DFT results

compound & symmetry & method & crystallographic density D$_{x}$ [g cm⁻³] & energy relative to competing phases [meV atom⁻¹] & crystal binding energy relative to isolated atoms [eV atom⁻¹] & total density of states (TDOS) at E$_{F}$ [per eV per atom] \\
\hline
Pt3Se2 & R32 & DFT-r2SCAN & 13.11 & 242 & 4.50 & 0.42 \\